At the HSE06 level, In4Sn3Pb in C222 shows a density of states within about 0.4 eV of the Fermi level of 0.443 states/eV per atom and an energy of mixing from InSn and InPb in the I41/amd structure of 1.530 meV/atom.
At the TM level, rhombohedral MoNbP3Zr in R3, rhombohedral (remark: doubtful: it includes the strain energy of another functional's geometry) shows a formation energy of -1.02 eV per atom.
At the r²SCAN level, HfNbV4 in F-43m shows a volume of 15.6 Å³ per atom.
According to r²SCAN, rhombohedral N3Ta2V in R32, rhombohedral (cell parameters taken from VW2N3) has a mean distance to the nearest neighbour of 2.135 Å and a mean distance from the Ta site to its 6 nearest neighbours of 2.146 Å.
According to r²SCAN, Ag2Sc2S3Se in C2 has a shortest distance from Se to its first shell of neighbours of 2.566 Å and a longest distance from Se to its first shell of neighbours of 2.688 Å.
According to r²SCAN, orthorhombic InTaO4 (indium tantalate) in Cmmm, orthorhombic has a formation energy of -2.58 eV per atom.
According to PET-OMAD-S (machine-learned potential), Cd2Hg2SSeTe2 in Cmm2 has a formation energy of -0.30 eV per atom.
At the PBEsol level, trigonal AgGa3Sc2 in P3m1, trigonal shows a volume of 17.9 Å³ per atom.
According to r²SCAN, tetragonal Al3As4In2P in I-4m2, tetragonal (at p = 8 GPa) has a calculated band gap of 1.54 eV.
According to r²SCAN, orthorhombic Ag2HfSeTe2 in Cmc21, orthorhombic has a density of 7.681 g/cm³, a mean distance to the nearest neighbour of 2.686 Å, a lattice constant a of 13.63 Å, a lattice constant b of 6.901 Å, a lattice constant c of 6.698 Å and a mean distance from the Hf site to its 4 nearest neighbours of 2.735 Å.
At the PBEsol level, tetragonal Ir2VZn in P4/mmm, tetragonal (ε_biax = +1% in the (001) plane) shows a density of states within about 0.2 eV of the Fermi level of 0.754 states/eV per atom, a mean Fermi velocity of 4.975 10⁵ m/s, an energy relative to the unstrained cell of 2.117 meV/atom and a mean in-plane stress, positive in tension of 2.584 GPa.
At the PBEsol level, Au2CdZn3AlGaS8 in P1 shows a lowest optical phonon at the zone centre (negative if imaginary) of 18.78 cm⁻¹.
According to PBEsol, hexagonal GaNbNi6 in P-6m2, hexagonal (remark: without LO-TO splitting) has a highest zone-center phonon frequency of 284 cm⁻¹.
According to r2SCAN+D4, NaCuC2 in P4/mmm (remark: doubtful) has a mean electronic relative permittivity of 4.615 and a long-wavelength refractive index (mean over directions) of 2.148.
According to r²SCAN, tetragonal Cu4Nb in I4/m, tetragonal has a density of 8.986 g/cm³, a mean distance to the nearest neighbour of 2.473 Å, a lattice constant a of 5.681 Å, a lattice constant c of 3.974 Å and a mean distance from the Cu site to its 12 nearest neighbours of 2.631 Å.
According to HSE06, hexagonal CaMg6Sc in P-6m2, hexagonal has a calculated band gap of 0.00 eV.